{"compound": "monoclinic Sr4Sn5Si2", "space_group": "P2/m, no. 10", "method": "r2SCAN", "mean atoms-in-molecules (AIM) basin volume for Sr [Å³]": 21.1, "mean atoms-in-molecules (AIM) basin volume for Sn [Å³]": 37.6, "mean atoms-in-molecules (AIM) basin volume for Si [Å³]": 29.1}
{"compound": "rhombohedral Mg2ZnAl3", "space_group": "R-3m, no. 166", "method": "r2SCAN", "mean atoms-in-molecules (AIM) basin volume for Mg [Å³]": 7.0, "mean atoms-in-molecules (AIM) basin volume for Zn [Å³]": 24.3, "mean atoms-in-molecules (AIM) basin volume for Al [Å³]": 23.0}
{"compound": "orthorhombic Ba2HgBi2", "space_group": "Cmc21, no. 36", "method": "r2SCAN+rVV10", "mean atoms-in-molecules (AIM) basin volume for Ba [Å³]": 31.2, "mean atoms-in-molecules (AIM) basin volume for Hg [Å³]": 32.1, "mean atoms-in-molecules (AIM) basin volume for Bi [Å³]": 50.4}
{"compound": "ScNi2Ge3", "space_group": "I4/mmm", "method": "r2SCAN", "mean atoms-in-molecules (AIM) basin volume for Sc [Å³]": 11.5, "mean atoms-in-molecules (AIM) basin volume for Ni [Å³]": 14.2, "mean atoms-in-molecules (AIM) basin volume for Ge [Å³]": 17.7}
{"compound": "tetragonal Ba2Pt3AuIn4", "space_group": "P-4m2, no. 115", "method": "r2SCAN", "mean atoms-in-molecules (AIM) basin volume for Ba [Å³]": 26.3, "mean atoms-in-molecules (AIM) basin volume for Pt [Å³]": 29.3, "mean atoms-in-molecules (AIM) basin volume for Au [Å³]": 26.4, "mean atoms-in-molecules (AIM) basin volume for In [Å³]": 20.9}
{"compound": "orthorhombic La2AlSn", "space_group": "Amm2, no. 38", "method": "r2SCAN", "mean atoms-in-molecules (AIM) basin volume for La [Å³]": 27.6, "mean atoms-in-molecules (AIM) basin volume for Al [Å³]": 29.1, "mean atoms-in-molecules (AIM) basin volume for Sn [Å³]": 40.1}
{"compound": "monoclinic Li3PaU2Se6", "space_group": "C2/m, no. 12", "method": "r2SCAN", "mean atoms-in-molecules (AIM) basin volume for Li [Å³]": 4.1, "mean atoms-in-molecules (AIM) basin volume for Pa [Å³]": 22.1, "mean atoms-in-molecules (AIM) basin volume for U [Å³]": 22.4, "mean atoms-in-molecules (AIM) basin volume for Se [Å³]": 34.6}
{"compound": "GeAs2Te4", "space_group": "R-3m", "method": "r2SCAN+rVV10", "mean atoms-in-molecules (AIM) basin volume for Ge [Å³]": 19.5, "mean atoms-in-molecules (AIM) basin volume for As [Å³]": 20.9, "mean atoms-in-molecules (AIM) basin volume for Te [Å³]": 32.8}
{"compound": "coronene (C24H12)", "method": "r2SCAN+rVV10", "mean atoms-in-molecules (AIM) basin volume for C [Å³]": 10.4, "mean atoms-in-molecules (AIM) basin volume for H [Å³]": 7.1}
{"compound": "tetragonal LiEuPS4", "space_group": "I41/acd, no. 142", "method": "r2SCAN", "mean atoms-in-molecules (AIM) basin volume for Li [Å³]": 3.6, "mean atoms-in-molecules (AIM) basin volume for Eu [Å³]": 21.0, "mean atoms-in-molecules (AIM) basin volume for P [Å³]": 10.4, "mean atoms-in-molecules (AIM) basin volume for S [Å³]": 31.9}
{"compound": "Sr3La3Si4", "space_group": "Amm2", "method": "r2SCAN", "mean atoms-in-molecules (AIM) basin volume for Sr [Å³]": 22.3, "mean atoms-in-molecules (AIM) basin volume for La [Å³]": 29.4, "mean atoms-in-molecules (AIM) basin volume for Si [Å³]": 34.5}
{"compound": "monoclinic InIrO4", "space_group": "P21/c, no. 14", "method": "r2SCAN", "mean atoms-in-molecules (AIM) basin volume for In [Å³]": 11.8, "mean atoms-in-molecules (AIM) basin volume for Ir [Å³]": 11.5, "mean atoms-in-molecules (AIM) basin volume for O [Å³]": 11.8}